AsCu2Li4P (Pmn21)
functional: an optimally tuned hybrid with spin-orbit coupling
computed band gap: 1.31 eV

CaAg2SiSe4 (I222)
functional: HSE06
computed band gap: 0.80 eV

B16Sc9Tl2 (P-6m2)
functional: r2SCAN
computed band gap: 0.00 eV

27R-silicon carbide
functional: HSE06
computed band gap: 2.92 eV
observed: SiC (phase not stated): band gap = 2.3 eV (298 K, one of two polymorphs)

H-type La2Si2O7 (P-1)
functional: HSE06
computed band gap: 6.84 eV

Hf2Ta2C3As (P63/mmc)
functional: PBEsol
computed band gap: 0.00 eV

O6Si2Ti (C2)
functional: HSE06
computed band gap: 6.14 eV

AlHI2 (P21)
functional: HSE06
computed band gap: 3.66 eV